When a C atom (bonded to 2 H and 2 C; one of 2 alike) of intact adsorbed butanal on Mo(110) surface with a 1/2 ML (2×1) oxygen overlayer in threefold sites (at a coverage of 0.89/nm²) is calculated with r2SCAN ΔSCF on r2SCAN+rVV10 geometries (remark: not checked against measurements), the core-level C 1s binding-energy shift (relative to C bonded to 2 H and 2 C in gaseous butanal, 1.52 and 1.52 Å from its heavy neighbours, after adding the adsorbate-free surface's work function) is -1.43 eV, the initial-state part of the C 1s shift (relative to C bonded to 2 H and 2 C in gaseous butanal, 1.52 and 1.52 Å from its heavy neighbours, after adding the adsorbate-free surface's work function) is 0.49 eV and the final-state (screening) part of the C 1s shift (relative to C bonded to 2 H and 2 C in gaseous butanal, 1.52 and 1.52 Å from its heavy neighbours, after adding the adsorbate-free surface's work function) is -1.92 eV. When a Zn atom (bonded to 5 O; 2.77 Å from the defect) at an O vacancy (charge +2; the missing O was bonded to 3 In and 1 Zn; nearest metals Zn at 2.1 Å, In at 2.4 Å, In at 2.6 Å, In at 2.7 Å and Zn at 2.8 Å) in amorphous In-Zn oxide (In:Zn = 1:1) is calculated with r²SCAN (remark: not checked against measurements; a learned potential made the glass; without the cell's charged background, about 0.2 eV higher per unit of positive charge; with the core hole its sign may differ), the initial-state Zn 1s binding-energy shift (relative to its element's mean in the defect-free film) is -0.20 eV and the initial-state Zn 1s binding-energy shift (relative to the same atom without the defect) is 0.18 eV. When an Al atom (bonded to 3 C, and to O of the surface) of intact adsorbed AlMe3 on α-cristobalite SiO2(101) with 2.4 OSiMe3 and 2.4 OH per nm² (coverage 0.61 per nm²) is calculated with PBEsol ΔSCF on r2SCAN+rVV10 geometries (remark: its lab check passed, but had no case like this; one of several forms of this termination; its calibration, in a metal, may not carry over), the core-level Al 2p3/2 binding energy (from the vacuum level of the adsorbate-free surface, calibrated to one measured line) is 77.13 eV. When the reaction cyclo[CH2CH2CH2CH2CH]* → cyclo[CH2CH2CH2CHCH]* + H* on Ni/Si-terminated NiSi(010) (axes b < a < c) is calculated with harmonic transition-state theory on r2SCAN+rVV10//rev-vdW-DF2 (remark: the same calculation in rev-vdW-DF2 missed its lab check on barriers), the log10 of the forward rate constant in s⁻¹ (200 °C) is 2.8, the log10 of the forward rate constant in s⁻¹ (300 °C) is 4.6, the log10 of the forward rate constant in s⁻¹ (400 °C) is 5.9 and the log10 of the backward rate constant in s⁻¹ (300 °C, per site at unit coverages) is -1.5. When CHC on O-precovered Rh(111) (6.0 O/nm²) (in-plane cell area 1.01 nm²) is calculated with rev-vdW-DF2, the net Bader charge on the adsorbate is -0.39 e, the work function change on adsorption is -0.33 eV and the highest harmonic wavenumber of the adsorbate is 3081 cm-1. We ran PBE0-D3(BJ)//ωB97X-D3(BJ) on gaseous MoCl4(NCMe) (name: (acetonitrile)tetrachloromolybdenum) (remark: the singlet is spin-contaminated, so the true gap is probably about twice this) and found that its electronic energy of the singlet relative to the triplet is 0.34 eV. We ran r2SCAN+rVV10 on the band of the antisymmetric Mo-C stretch of C bonded to Mo and O (mixed with the skeletal bend at C bonded to Mo and O; 2 modes per cell) at the reacting site after the step Mo(CO)6 → Mo(CO)5* + CO on β-Si3N4(0001) surface terminated with 6.0 NH2 and 6.0 NH per nm² (in-plane cell area of 1.5 nm²) (remark: such values missed their lab check in r2SCAN+rVV10; the product may have lower forms) and found that its harmonic wavenumber of the band's lowest mode is 398 cm-1 and its harmonic wavenumber of the band's highest mode is 417 cm-1. We ran r²SCAN on an O atom (bonded to 2 Ga and 1 Zn; 3.14 Å from the defect) at an O vacancy holding one H (charge +1; as H on metal; the missing O was bonded to 2 In and 2 Zn; nearest metals Zn at 2.0 Å, Zn at 2.0 Å, In at 2.1 Å, Zn at 3.2 Å and Ga at 3.3 Å) in amorphous InGaZnO4 cooled from the melt at 270 K/ps (remark: not checked against measurements; a learned potential made the glass; includes a lasting rearrangement of the glass; without the cell's charged background, about 0.2 eV higher per unit of positive charge; with the core hole its sign may differ) and found that its initial-state O 1s binding-energy shift (relative to its element's mean in the defect-free film) is 0.08 eV and its initial-state O 1s binding-energy shift (relative to the same atom without the defect) is -0.09 eV.